Simulation summary

DFT-HSE06 predicts that Re on Ga's site in zinc-blende GaP (space group F-43m) (in its lowest form at each charge) (remark: not checked against measurements) has a (0/-1) charge transition level above the VBM at -1.5% hydrostatic volume change of 1.858 eV, a (0/-1) charge transition level above the VBM at +1.5% hydrostatic volume change of 1.861 eV, an E_v-referenced 0/-1 charge-state transition energy at -2% biaxial strain in the (001) plane, most favourable orientation of 1.731 eV, an E_v-referenced 0/-1 charge-state transition energy at +2% biaxial strain in the (001) plane, most favourable orientation of 1.669 eV, a (0/-1) charge transition level above the VBM at -1% strain under uniaxial stress along [110], most favorable defect orientation of 1.785 eV and a (0/-1) charge transition level above the VBM at +1% strain under uniaxial stress along [110], most favorable defect orientation of 1.795 eV.
DFT-HSE06 gives the (Y(Ge) + F(O)) complex in alpha-quartz germanium dioxide (most stable configuration of each charge state) (remark: not checked against measurements) a (0/-2) charge transition level above the VBM at -1.5% hydrostatic volume change of 5.124 eV, a (0/-2) charge transition level above the VBM at +1.5% hydrostatic volume change of 5.108 eV, a thermodynamic transition level ε(0/-2) relative to the valence band maximum under -2% biaxial strain in the (001) plane of 5.134 eV, a thermodynamic transition level ε(0/-2) relative to the valence band maximum under +2% biaxial strain in the (001) plane of 5.081 eV, a (0/-2) charge transition level above the VBM at -1% strain under uniaxial stress along [100], most favorable defect orientation of 5.124 eV and a (0/-2) charge transition level above the VBM at +1% strain under uniaxial stress along [100], most favorable defect orientation of 5.104 eV.
DFT-HSE06 gives the (Sn(Si) + P(Si)) complex in low quartz (silica) (most stable configuration of each charge state) (remark: the supercell may bias an open shell's anisotropy; not checked against measurements) a (+1/0) charge transition level above the VBM at -1.5% hydrostatic volume change of 4.831 eV, a (+1/0) charge transition level above the VBM at +1.5% hydrostatic volume change of 4.736 eV, a thermodynamic transition level ε(+1/0) relative to the valence band maximum under -2% biaxial strain in the (001) plane of 4.863 eV, a thermodynamic transition level ε(+1/0) relative to the valence band maximum under +2% biaxial strain in the (001) plane of 4.693 eV, a (+1/0) charge transition level above the VBM at -1% strain under uniaxial stress along [100], most favorable defect orientation of 4.804 eV and a (+1/0) charge transition level above the VBM at +1% strain under uniaxial stress along [100], most favorable defect orientation of 4.761 eV.
DFT-HSE06 predicts that the (P(Si) + Ge(Si)) complex in beta-silicon nitride (space group P6_3/m) (most stable configuration of each charge state) (remark: its two charges lie on unlike sites or axes; not checked against measurements) has a (+1/-1) charge transition level above the VBM at -1.5% hydrostatic volume change of 4.022 eV, a (+1/-1) charge transition level above the VBM at +1.5% hydrostatic volume change of 3.903 eV, a thermodynamic transition level ε(+1/-1) relative to the valence band maximum under -2% biaxial strain in the (001) plane of 4.158 eV, a thermodynamic transition level ε(+1/-1) relative to the valence band maximum under +2% biaxial strain in the (001) plane of 3.718 eV, a (+1/-1) charge transition level above the VBM at -1% strain under uniaxial stress along [100], most favorable defect orientation of 3.975 eV and a (+1/-1) charge transition level above the VBM at +1% strain under uniaxial stress along [100], most favorable defect orientation of 3.920 eV.
DFT-HSE06 predicts that the (Ti(Hf) + S(O)) complex in monoclinic hafnium oxide (most stable configuration of each charge state) (remark: the supercell may bias an open shell's anisotropy; its two charges lie on unlike sites or axes; not checked against measurements) has a (-1/-2) charge transition level above the VBM at -1.5% hydrostatic volume change of 5.222 eV, a (-1/-2) charge transition level above the VBM at +1.5% hydrostatic volume change of 5.271 eV, a thermodynamic transition level ε(-1/-2) relative to the valence band maximum under -2% biaxial strain in the (001) plane of 5.538 eV, a thermodynamic transition level ε(-1/-2) relative to the valence band maximum under +2% biaxial strain in the (001) plane of 5.016 eV, a (-1/-2) charge transition level above the VBM at -1% strain under uniaxial stress along [100] of 5.277 eV and a (-1/-2) charge transition level above the VBM at +1% strain under uniaxial stress along [100] of 5.200 eV.
DFT-HSE06 gives the (Zn(Al) + Mg(Al)) complex in α-alumina (most stable configuration of each charge state) (remark: the supercell may bias an open shell's anisotropy; its two charges lie on unlike sites or axes; not checked against measurements) a (+1/0) charge transition level above the VBM at -1.5% hydrostatic volume change of 0.372 eV, a (+1/0) charge transition level above the VBM at +1.5% hydrostatic volume change of 0.431 eV, a thermodynamic transition level ε(+1/0) relative to the valence band maximum under -2% biaxial strain in the (001) plane of 0.232 eV, a thermodynamic transition level ε(+1/0) relative to the valence band maximum under +2% biaxial strain in the (001) plane of 0.388 eV, a (+1/0) charge transition level above the VBM at -1% strain under uniaxial stress along [100], most favorable defect orientation of 0.355 eV and a (+1/0) charge transition level above the VBM at +1% strain under uniaxial stress along [100], most favorable defect orientation of 0.397 eV.
DFT-HSE06 gives the (F(O) + Al(Zr)) complex in HZO (space group Pc) (atomically ordered alloy, global-minimum geometry for each charge state q) (remark: the supercell may bias an open shell's anisotropy; not checked against measurements) a (0/-1) charge transition level above the VBM at -1.5% hydrostatic volume change of 5.455 eV, a (0/-1) charge transition level above the VBM at +1.5% hydrostatic volume change of 5.382 eV, a thermodynamic transition level ε(0/-1) relative to the valence band maximum under -2% biaxial strain in the (001) plane of 5.440 eV, a thermodynamic transition level ε(0/-1) relative to the valence band maximum under +2% biaxial strain in the (001) plane of 5.419 eV, a (0/-1) charge transition level above the VBM at -1% strain under uniaxial stress along [100] of 5.376 eV and a (0/-1) charge transition level above the VBM at +1% strain under uniaxial stress along [100] of 5.455 eV.
DFT-HSE06 gives the (Vac(Si) + As(Si)) complex in 4H-silicon carbide (most stable configuration of each charge state) (remark: the spin is unsure; not checked against measurements) a (-1/-2) charge transition level above the VBM at -1.5% hydrostatic volume change of 2.368 eV, a (-1/-2) charge transition level above the VBM at +1.5% hydrostatic volume change of 2.328 eV, a thermodynamic transition level ε(-1/-2) relative to the valence band maximum under -2% biaxial strain in the (001) plane of 2.341 eV, a thermodynamic transition level ε(-1/-2) relative to the valence band maximum under +2% biaxial strain in the (001) plane of 2.199 eV, a (-1/-2) charge transition level above the VBM at -1% strain under uniaxial stress along [100], most favorable defect orientation of 2.279 eV and a (-1/-2) charge transition level above the VBM at +1% strain under uniaxial stress along [100], most favorable defect orientation of 2.279 eV.
DFT-HSE06 predicts that the (Mg(Al) + Mg(Al)) complex in wurtzite aluminum nitride (space group P6_3mc) (most stable configuration of each charge state) (remark: not checked against measurements) has a (+1/0) charge transition level above the VBM at -1.5% hydrostatic volume change of 0.041 eV, a (+1/0) charge transition level above the VBM at +1.5% hydrostatic volume change of 0.067 eV, a thermodynamic transition level ε(+1/0) relative to the valence band maximum under -2% biaxial strain in the (001) plane of 0.428 eV, a (+1/0) charge transition level above the VBM at -1% strain under uniaxial stress along [100], most favorable defect orientation of 0.159 eV and a (+1/0) charge transition level above the VBM at +1% strain under uniaxial stress along [100], most favorable defect orientation of 0.028 eV.
DFT-HSE06 predicts that the (Zr(Y) + Ge(Y)) complex in cubic yttrium oxide (space group Ia-3) (most stable configuration of each charge state) (remark: the supercell may bias an open shell's anisotropy; its two charges lie on unlike sites or axes; not checked against measurements) has a (0/-1) charge transition level above the VBM at -1.5% hydrostatic volume change of 4.905 eV, a (0/-1) charge transition level above the VBM at +1.5% hydrostatic volume change of 4.781 eV, an E_v-referenced 0/-1 charge-state transition energy at -2% biaxial strain in the (001) plane, most favourable orientation of 4.877 eV, an E_v-referenced 0/-1 charge-state transition energy at +2% biaxial strain in the (001) plane, most favourable orientation of 4.712 eV, a (0/-1) charge transition level above the VBM at -1% strain under uniaxial stress along [110], most favorable defect orientation of 4.839 eV and a (0/-1) charge transition level above the VBM at +1% strain under uniaxial stress along [110], most favorable defect orientation of 4.804 eV.
DFT-HSE06 predicts that the (Vac(Al) + Si(Al)) complex in zinc blende aluminum arsenide (most stable configuration of each charge state) (remark: not checked against measurements) has a (-1/-2) charge transition level above the VBM at -1.5% hydrostatic volume change of 1.097 eV, a (-1/-2) charge transition level above the VBM at +1.5% hydrostatic volume change of 1.114 eV, an E_v-referenced -1/-2 charge-state transition energy at +2% biaxial strain in the (001) plane, most favourable orientation of 0.999 eV, a (-1/-2) charge transition level above the VBM at -1% strain under uniaxial stress along [110], most favorable defect orientation of 1.068 eV and a (-1/-2) charge transition level above the VBM at +1% strain under uniaxial stress along [110], most favorable defect orientation of 1.094 eV.
DFT-HSE06 predicts that the (C(Si) + Au(Si)) complex in diamond cubic silicon (space group Fd-3m) (most stable configuration of each charge state) has a (+1/0) charge transition level above the VBM at -1.5% hydrostatic volume change of 0.261 eV, a (+1/0) charge transition level above the VBM at +1.5% hydrostatic volume change of 0.265 eV, an E_v-referenced +1/0 charge-state transition energy at -2% biaxial strain in the (001) plane, most favourable orientation of 0.087 eV, an E_v-referenced +1/0 charge-state transition energy at +2% biaxial strain in the (001) plane, most favourable orientation of 0.014 eV, a (+1/0) charge transition level above the VBM at -1% strain under uniaxial stress along [110], most favorable defect orientation of 0.152 eV and a (+1/0) charge transition level above the VBM at +1% strain under uniaxial stress along [110], most favorable defect orientation of 0.239 eV.
DFT-HSE06 predicts that the point defect Co(Al) in rhombohedral lanthanum aluminate (most stable configuration of each charge state) (remark: rough, as the host's stress is far from linear; the supercell may bias an open shell's anisotropy; a doubtful electronic state; not checked against measurements) has a (0/-1) charge transition level above the VBM at -1.5% hydrostatic volume change of 2.817 eV, a (0/-1) charge transition level above the VBM at +1.5% hydrostatic volume change of 2.465 eV, a thermodynamic transition level ε(0/-1) relative to the valence band maximum under +2% biaxial strain in the (001) plane of 2.155 eV, a (0/-1) charge transition level above the VBM at -1% strain under uniaxial stress along [100] of 2.592 eV and a (0/-1) charge transition level above the VBM at +1% strain under uniaxial stress along [100] of 2.563 eV.